Simulation summary

MACE-MPA-0 (machine-learned potential) run on AlB₂P₂As (P3m1), ε_biax = +1% in the (101̄0) plane finished: average volume per atom = 14.7 A^3/atom
PET-OMat-S (machine-learned potential) run on hcp yttrium, under uniaxial strain of +1.5% in the [112̄0] direction finished: energy relative to the unstrained structure = 1.133 meV per atom, σ_uniaxial (tensile > 0) = 0.719 GPa
DFT-PBEsol run on CaCdBiF (P4/nmm) finished: compression modulus = 47 GPa
DFT-PBE run on gallium antimonide finished: polycrystalline shear modulus in the Voigt-Reuss-Hill approximation = 28.44 GPa, VRH Young's modulus = 70.39 GPa, elastic stiffness c11 = 71.73 GPa, elastic stiffness c12 = 31.22 GPa, elastic stiffness c44 = 35.69 GPa, polycrystalline Poisson's ratio ν (Hill average) = 0.238 [lab value: shear modulus 34 GPa (polycrystal, 298 K), Young's modulus 76 GPa (sphalerite), C11 88.42 GPa (zincblende, 298 K), C12 40.4 GPa (single crystal, 298 K, adiabatic), C44 43.2 GPa (ZnS type, single crystal, adiabatic), Poisson's ratio 0.31 (zincblende)]
PW91 run on Cs₄BiTaCl₁₂ (P3̄m1) (remark: doubtful) finished: electron effective mass = 3.68 m_e
WC run on Ti5RhAl10 (P4mm) finished: density of states within about 0.4 eV of the Fermi energy = 0.523 states/eV per atom
PET-OMAD-S (machine-learned potential) run on Al₂AsSb (P3m1) finished: lowest q = 0 optical phonon frequency ν_opt (minus sign if imaginary) = 57.20 1/cm
DFT-PBE run on MnFe₃ (Pmm2), ε_biax = -0.8% in the (010) plane finished: density of states within about 0.2 eV of the Fermi energy = 1.176 states/eV per atom, avg. Fermi velocity vF = 2.947 10⁵ m/s, energy relative to the unstrained structure = 2.796 meV per atom, direction-averaged in-plane stress σip (positive for tension) = -5.345 GPa